{"compound": "OH-terminated amorphous SiO₂ (4.1 OH/nm²)", "system": "reaction O-H* + O-VO(OiPr)2* → (O)2VO(OiPr)* + iPrOH (later ligand exchange; following O-H* + VO(OiPr)3 → O-VO(OiPr)2* + iPrOH; the grafted V is bonded to one O of the surface), 1.45 nm² cell", "method": "ωB97M-V//r²SCAN+rVV10", "remark": "r2SCAN+rVV10 missed its lab check on barriers; one patch of a glass that a learned potential made", "reaction barrier [eV]": 0.87, "reverse reaction barrier relative to the adsorbed product state [eV]": 0.36, "ΔE‡_overall, largest rise from any state to a subsequent one, desorption step included [eV]": 1.14}
{"compound": "interstitial N at the coincidence interface of Si-terminated CoSi2(111) with N-terminated wurtzite AlN(000-1)", "system": "one solute atom per 1.10 nm², matched at 9:13 surface cells, rotated by 13.9°, AlN strained by 0.7% and 0.7%", "method": "PBEsol", "remark": "the same calculation in r2SCAN missed its lab check; an idealized interface, with no sites tried inside the AlN; the conductor would break within itself first; includes a transfer of charge that parted faces wouldn't have", "free-surface minus interface segregation energy per solute atom (Rice-Wang, negative = embrittling), with the solute on the AlN fracture surface [eV]": 0.25}
{"compound": "a-GaZnO (Ga:Zn = 1:5)", "system": "O atom (bonded to 1 Ga and 3 Zn; 2.14 Å from the defect) at interstitial H (charge -1; as a hydroxyl; nearest metals Zn at 2.4 Å, Zn at 2.4 Å, Zn at 2.5 Å, Ga at 2.6 Å and Zn at 2.8 Å)", "method": "r2SCAN", "remark": "not checked against measurements; a learned potential made the glass; metals trap two of the electrons, and in HSE06 such forms are almost never as stable as charge +1; without the cell's charged background, about 0.2 eV higher per unit of positive charge; with the core hole its sign may differ", "initial-state O 1s core-level binding energy shift relative to the O average in the defect-free film [eV]": 0.23, "O 1s binding energy shift without final-state effects, relative to the same atom in the absence of the defect [eV]": 0.09}
{"compound": "SiH3(NMe2) adsorbed on fluorinated wurtzite ZnO(0001), with 5.6 bridging F per nm²", "system": "coverage 0.92 per nm², intact", "method": "ωB97M-V//r²SCAN+rVV10", "remark": "not checked against measurements; the slab has an unscreened polarization field; a bond of the surface opens", "E_slab+ads − E_slab − E_ads,free [eV]": -1.60}
{"compound": "Ni(CO)₄ on the Si-terminated (111) surface of NiSi₂ precovered with 15.6 Ni/nm²", "system": "1.15 nm² cell", "method": "rev-vdW-DF2", "remark": "an adsorbed state may be short-lived; it may split as it lands", "q_Bader(ads) [e]": -0.47, "ΔWF on adsorption [eV]": -0.05, "wavenumber of the stiffest harmonic adsorbate mode [cm⁻¹]": 2061}
{"compound": "polar Pca2_1 HfO₂(001) slab between the N faces of two ZrN(111) electrodes shorted together", "system": "8 cation planes thick, rock-salt ZrN strained to fit the film, abrupt single-domain model, polarization counted from cubic fluorite", "method": "RPBE on r²SCAN+rVV10 geometries", "remark": "the same calculation in r2SCAN+rVV10 missed its lab check; the electrode is strained by up to 6.9%; an electrode reconstructed; includes any change in the interface's bonding", "n-type SBH difference between polarization states (away from minus toward the electrode) [eV]": -1.46}
{"compound": "P-stacked heterobilayer of GaSe-structured InS over SnSe₂ with the AbC BccB stacking sequence", "system": "sites lettered from the bottom, anions in capitals, strained to a common lattice", "method": "LDA", "remark": "not checked against measurements", "energy relative to AbC AbbA stacking [meV per unit cell]": 5.78, "interlayer distance between facing atomic planes [angstrom]": 2.863, "potential step (top vacuum minus bottom vacuum) [mV]": 13.6, "frequency of the shearing vibration between rigid layers [cm⁻¹]": 15.9, "rigid-layer LBM frequency [cm⁻¹]": 29.2}
{"compound": "bare monoclinic ZrO₂(001) substrate", "system": "ordered monolayer of the phosphonic acid C12H27O3P (R-PO(OH)2 → RPO3H* + H*, R = dodecyl, H* on a surface anion), 2.48 molecules per nm², 2 per cell", "method": "r²SCAN+rVV10 on rev-vdW-DF2 geometries", "remark": "not checked against measurements; the surface may rebuild to a lower form; protons moved, so the layer isn't quite the equation's product; includes a rearrangement of the surface", "average reaction energy per adsorbate (uncoated surface and gas as reference, negative = favourable) [eV]": -4.88}
{"compound": "porous organosilica glass (SiCOH) with Me/Si = 2/3 (simulation cell: Si₂₇C₁₈O₄₅H₅₄)", "system": "reaction Si-CH3 + HBr → Si-Br + CH4 of one molecule with one Si-CH3 bond, at one 1.84 Å bond picked as typical, with the attacked Si bonded to 3 O and 1 C, and the leaving C to 3 H and 1 Si at angles of 110°, 111° and 112° to the bond", "method": "PBE0-D3(BJ) on r²SCAN+rVV10 geometries", "remark": "the glass is a bond-switching model", "computed HOMO–LUMO gap at Γ of the initial molecule-free cell [eV]": 7.77, "computed Eg(Γ) of the cell in the reactant complex [eV]": 7.68, "computed E_LUMO − E_HOMO at Γ for the TS cell [eV]": 5.30, "computed Eg (supercell, Γ, product state) [eV]": 7.57}
{"compound": "Cu(hfac)2 adsorbed on Al/Cu-terminated η2-CuAl(001) (axes b < c < a)", "system": "hfac: hexafluoroacetylacetonate", "method": "detailed balance with unit sticking on RPBE//rev-vdW-DF2", "remark": "the same calculation in rev-vdW-DF2 missed its lab check on binding energies", "log10 of the desorption rate constant in s⁻¹ at 200 °C": -8.3, "log10 of the desorption rate constant in s⁻¹ at 300 °C": -3.5, "log10 of the desorption rate constant in s⁻¹ at 400 °C": -0.2}
{"compound": "a-InZnO (In:Zn = 2:1)", "system": "In atom (neighbours O at 2.07, 2.19, 2.22, 2.27 and 2.35 Å; H at 1.83 Å; nearest metal In at 3.12 Å; 1.83 Å from the defect) at interstitial H (charge -1; as H on metal; nearest metals In at 1.8 Å, In at 2.1 Å, In at 2.4 Å, Zn at 3.0 Å and Zn at 3.1 Å)", "method": "LAK on r²SCAN geometries", "remark": "such values missed their lab check, which had only other elements; a learned potential made the glass; usually not the lowest form at this charge", "¹¹⁵In nuclear quadrupole coupling constant (C_Q) [MHz]": -293, "EFG tensor asymmetry": 0.26}
{"compound": "CHC on the (111) surface of iridium precovered with 5.8 nitrogen atoms per nm²", "system": "1.03 nm² cell", "method": "rev-vdW-DF2", "remark": "the layer rearranges into a higher form than its reference, and a lower one may exist", "q_Bader(ads) [e]": -0.34, "ΔWF on adsorption [eV]": -0.38, "wavenumber of the stiffest harmonic adsorbate mode [cm⁻¹]": 3160}
{"compound": "amorphous In-Ga-Zn-O (In:Ga:Zn = 4:1:1)", "system": "Ga atom (bonded to 4 O at 1.83 to 1.88 Å), defect-free, quenched sample 7", "method": "r2SCAN", "remark": "such values missed their lab check; a learned potential made the glass", "⁷¹Ga QCC (C_Q) [MHz]": 11.5, "EFG tensor asymmetry": 0.29}
{"compound": "gaseous WF6", "system": "name: tungsten hexafluoride", "method": "binary-encounter-Bethe (BEB) theory on G0W0 levels//ωB97X-D3(BJ)", "remark": "not checked against measurements", "total electron ionization cross section at 20 eV [Å²]": 1.07, "total electron ionization cross section at 30 eV [Å²]": 4.33, "total electron ionization cross section at 50 eV [Å²]": 7.97, "total electron ionization cross section at 70 eV [Å²]": 9.64, "total electron ionization cross section at 100 eV [Å²]": 10.5, "total electron ionization cross section at 200 eV [Å²]": 9.90}
{"compound": "monoclinic Ga₂O₃", "system": "lithium–sulfur defect pair (Li_Ga–S_O), charge +1, spin 1/2, on the Ga site with 4 O at a mean 1.84 Å and the O site with 3 Ga at a mean 1.91 Å, about C1 symmetry, nucleus: O with 1 Li at 1.79 Å and 2 Ga at 1.79 to 1.84 Å, 2.78 Å from the atom with the most spin", "method": "r²SCAN on HSE06 geometries", "remark": "this charge is never the stable one; in a test radical the isotropic part was over 25% off the all-electron value", "a_iso(¹⁷O) [MHz]": -11.5, "¹⁷O anisotropic HFCC A_aniso (A∥ = A_iso + 2A_aniso) [MHz]": -7.40}
{"compound": "4H-SiC", "system": "interstitial zinc atom, 4H polytype, neutral, 1e20 defects/cm³, averaged over directions", "method": "r²SCAN + T-matrix and Boltzmann transport", "remark": "this method missed its lab check", "lattice thermal conductivity κL at room temperature with the defect modeled as a massless force-constant perturbation [W/(m·K)]": 258}
{"compound": "alpha-Al2O3", "space_group": "R-3c", "system": "Cl on O's site next to Si on Al's site, charge -1, spin 1/2, about C1 symmetry, nucleus: Al with 6 O at 1.87 to 2.21 Å, 2.48 Å from the atom with the most spin", "method": "r²SCAN on HSE06 geometries", "remark": "the isotropic part lacks core polarization", "²⁷Al Fermi contact coupling A_iso [MHz]": 90.5, "²⁷Al dipolar hyperfine coupling b (A∥ = a_iso + 2b) [MHz]": 5.38}
{"compound": "Ge(100)-(2×1), with one F on each dimer atom", "system": "etch step (*Ge)GeF3 + Br(g) → *Ge• + GeBrF3(g) (Br• breaking the last Ge-Ge back bond; once the site has reacted with 2 F2), 1.28 nm² cell", "method": "HSE06-D3(BJ)//r²SCAN+rVV10", "remark": "this method missed its lab check on barriers; a barrierless path may exist; any barrier to the etchant's arrival is left out; its electronic state is in doubt; semilocal DFT tends to lower or remove radicals' barriers; the saddle covers only a later part of the step", "forward activation energy, relative to the initial state (IS) [eV]": -0.07}
{"compound": "bilayer of H-MoSeTe (Se-Mo-Te from the bottom) on H-MoSeTe (Te-Mo-Se from the bottom) midway between AbA BaB and AbA CbC stacking", "system": "sites lettered from the bottom, anions in capitals", "method": "LDA", "remark": "not checked against measurements", "energy relative to AbA BaB stacking [meV per unit cell]": 25.90, "interlayer distance between facing atomic planes [angstrom]": 3.119}
{"compound": "Si", "system": "platinum–tellurium defect pair (Pt_Si–Te_Si), charge +1, spin 1/2, about Cs symmetry, nucleus: Pt with 3 Si at 2.32 to 2.33 Å and 1 Te at 2.59 Å, part of the defect and with the most spin", "method": "HSE06", "atomic spin population (Voronoi partitioning) [electrons]": 0.231, "s-orbital spin population in the atom's PAW sphere [electrons]": -0.001, "local p-channel spin population (PAW-sphere projection) [electrons]": 0.029, "d contribution to the site's PAW-sphere spin magnetisation [electrons]": 0.056}
{"compound": "a-GaZnO (Ga:Zn = 2:1)", "system": "Ga atom (with a share of the trapped electrons; neighbours O at 1.84, 1.95 and 2.07 Å; nearest metal Ga at 2.64 Å; 1.54 Å from the defect) at an O vacancy (charge 0; the missing O was bonded to 3 Ga; nearest metals Ga at 1.4 Å, Ga at 1.5 Å, Ga at 2.8 Å, Ga at 3.4 Å and Ga at 3.6 Å)", "method": "r2SCAN", "remark": "such values missed their lab check; a learned potential made the glass; includes a lasting rearrangement of the glass; the sign means little, as η is near 1", "⁷¹Ga QCC (C_Q) [MHz]": 23.6, "EFG tensor asymmetry": 0.95}
{"compound": "aqueous Ti(OH)₂F-OTi(OH)₃ + H₃PO₄ reaction (Ti–O cleavage, TiO₂ cluster model)", "system": "3 further explicit waters, etchant at 1 mol/L, a path on which the metal first binds the new group", "method": "ωB97M-V/SMD//B3LYP-D4", "remark": "this method missed its lab check; includes the metal's uptake of water; the metal may hold too few waters; forms with a further bridge, which can be much lower, were left out", "Gibbs energy change ΔG for forming the prereaction complex from the separated reactants at 25 °C [kJ mol⁻¹]": -33.0, "ΔG of TS1 for Ti-O bond formation at 25 °C with respect to the separate reactants [kJ mol⁻¹]": -11.9, "ΔG(INT1) at 25 °C relative to separated reactants (scissile bond intact, incoming non-water ligand coordinated to the metal) [kJ mol⁻¹]": -57.0, "TS2 free energy vs. free reactants (2 H transfers, 25 °C) [kJ mol⁻¹]": -13.2, "ΔG(IM2) relative to isolated reactants (bond unbroken, new metal-bound group other than H₂O, T = 25 °C) [kJ mol⁻¹]": -37.5, "relative free energy of the product complex (PC) at 25 °C, with the sum of the isolated reactants set to zero [kJ mol⁻¹]": -17.6}
{"compound": "AlN", "system": "hafnium–sulfur defect pair (Hf_Al–S_N), charge 0, spin 1, about C3v symmetry, nucleus: Al with 4 N at 1.86 to 1.96 Å, 2.78 Å from the atom with the most spin, mean of 3 alike", "method": "HSE06", "remark": "the isotropic part lacks core polarization", "smallest-magnitude principal value of the ²⁷Al hyperfine tensor [MHz]": 4.00, "intermediate-magnitude principal value of the ²⁷Al hyperfine tensor [MHz]": 4.33, "largest-magnitude principal value of the ²⁷Al hyperfine tensor [MHz]": 5.48}
{"compound": "loss of one H from AlH₃(N(CH₃)₃)* to form AlH₂(N(CH₃)₃)* and H* on Al-terminated Ni₂Al₃(101̄1)", "method": "harmonic transition-state theory on r²SCAN+rVV10//rev-vdW-DF2", "remark": "the same calculation in rev-vdW-DF2 missed its lab check on barriers", "log₁₀ of the forward rate constant kf (s⁻¹) at 200 °C": 7.9, "log₁₀ of the forward rate constant kf (s⁻¹) at 300 °C": 8.9, "log₁₀ of the forward rate constant kf (s⁻¹) at 400 °C": 9.7, "common logarithm of the rate constant of the back reaction in s⁻¹ per site, at 300 °C and unit coverages": 9.6, "log10 γ at 300 °C, γ = reaction probability per gas-surface collision": 0.0}